| formula | symmetry | system | functional | result |
|---|---|---|---|---|
| hexagonal Ag₃LaPt₂ | P6/mmm, no. 191 | - | r2SCAN | lattice constant a 5.454 Å; lattice constant c 4.637 Å |
| tetragonal IrPtSi₂Y | P4/nmm, no. 129 | - | PET-MAD-S 1.6 (machine-learned potential) | lowest optical phonon at the zone centre (negative if imaginary) 57.81 cm⁻¹ |
| Pd2CuAl3 | P-3m1 | (11-20) surface, 8.5 Å film | PET-OMat-S (machine-learned potential) | surface energy 1.0 J/m2 |
| ZnVO3 | Cmcm | - | TM | computed band gap 1.4 eV |